crystal & symmetry & theory & formation energy [eV/atom] \\
\hline
Cr3MoO8 & P21/c, #14 & r2SCAN+U & -2.14 \\
YRhTe & Pnma, #62 & DFT-PBE & -1.00 \\
Li2HoSi2 & I4/mmm, #139 & DFT-r2SCAN & -0.51 \\
CsScP2O7 & P312, #149 & DFT-r2SCAN & -2.79 \\
ScCoB4 & Cmmm, #65 & DFT-r2SCAN & -0.65 \\
skutterudite iridium triphosphide & - & DFT-r2SCAN & -0.75 \\
Cr2SbO6 & P-31c & DFT-PBE & -1.59 \\
CaFe2ZrO6 & C2/c, #15 & DFT-r2SCAN & -2.62 \\
Ag5Cl7 & I4/mmm, #139 & DFT-HSE06 & -0.46 \\
CoCr5S8 & P-1, #2 & DFT-r2SCAN & -0.96 \\
BaLuCuSe3 & Cmcm, #63 & r2SCAN+rVV10 & -1.81 \\
alpha-gadolinium sesquisulfide & - & r2SCAN+rVV10 & -2.39 \\